First-principles data

compound & space group & system & theory & result \\
\hline
In3BP3Sb & #156 & in the Ga3BP3Sb lattice & HSE & calculated Eg 0.00 eV \\
CuIr3 & #123 & - & HISS & average volume per atom 13.4 Å³/atom \\
ordered Mg0.8Zn0.2Se & #166 & - & r²SCAN & calculated Eg 1.50 eV \\
Al3CuTi2 & #6 & - & BEEF-vdW & average volume per atom 15.6 Å³/atom \\
Co2MnMg & #123 & - & PET-OMat-S (machine-learned potential) & E_form 0.03 eV/atom \\
Sr2CdBi2 & Cmc21 & on the lattice of Sr2CdSb2 & PET-MAD-S 1.6 (machine-learned potential) & softest optical mode frequency at q = 0 (negative if unstable) 41.35 cm-1 \\
SrCu2SiSe4 & I-42m & - & MACE-MPA-0 (machine-learned potential) & elastic constant C44 14.19 GPa; Poisson's ratio (Voigt–Reuss–Hill average) 0.362; aggregate compressional wave velocity VP 3.550 km/s; transverse sound velocity vt of the polycrystalline aggregate 1.653 km/s; θD^el 195.0 K \\
Mo2CSi & #194 & in the Ti2CSi lattice & PBEsol+SOC & density of states within about 0.2 eV of the Fermi energy 0.640 states/eV per atom \\